With r2SCAN+U+rVV10, we obtain for VI2·2H2O (P-1) a hole mass 5° off [10−1] of 3.2 mₑ and a hole mass 22° off [101] of 5.9 mₑ.
Calculations on Rb2TcI4Br2 (C2/m) with r2SCAN+rVV10 yield an EFG tensor eigenvalue V_zz for Rb of 0.58 ×10²¹ V/m², a η of the EFG at Rb of 0.29, a magnitude of the Rb quadrupole coupling constant of 1.88 MHz, a highest pure quadrupole resonance frequency of rubidium of 0.955 MHz, an EFG tensor eigenvalue V_zz for Tc of -2.35 ×10²¹ V/m² and a η of the EFG at Tc of 0.45.